VSn3S6Se2 [C2, monoclinic] by HSE06 => magnetic moment per atom 0.08 μB/atom
KMgBiI6 [P312, trigonal], +1.5% (0001) biaxial strain by r2SCAN+rVV10 => effective mass of electrons 0.93 mₑ
ordered TiS0.8Se1.2 [C2/m, monoclinic], C2/m-ordered, unlike-pair fraction 23% by r2SCAN+D3(BJ) => ΔH_f -1.41 eV/atom
CoPdCu [Imm2, orthorhombic] by EAM (force field) => volume 12.7 A^3/atom
Pt2Mg3 [P-3m1] by AM05 => volume 18.3 A^3/atom
Sr3Pd3Ga2Sn [Imm2] by PBEsol => near-Fermi-level density of states (DOS, window half-width ≈ 0.4 eV) 0.493 states/eV per atom, energy relative to the ordered Amm2 structure 2.065 meV/atom
B2 MgY [Pm-3m] by HSE06 => calculated energy gap 0.00 eV
CuVF6 [R-3, rhombohedral] by WC => lowest optical-branch frequency at the BZ center (negative for an imaginary mode) 107.3 cm^-1
Ag3PSe4 [Pmn21] by r2SCAN => unit cell dimension a 7.953 Å, b 7.337 Å, c-axis length 6.672 Å, mass density 5.719 g/cc, mean nearest-neighbor separation 2.373 Å, min. Se–1NN distance 2.224 Å
Cd5Hg2Te7 [R3m, rhombohedral], +3% biaxial strain parallel to (0001), zero out-of-plane strain by PBEsol (remark: doubtful: the gap is so narrow that the bands may be crossed or inverted) => calculated minimum direct band gap 0.067 eV
Nb3VCr2Co2 [Cmmm, orthorhombic] by r2SCAN+rVV10 => ΔH_f 0.06 eV/atom
Ag2CdGeTe3S [Cm, monoclinic], Cm-ordered, unlike-pair fraction 50% by PBEsol => volume 28.7 A^3/atom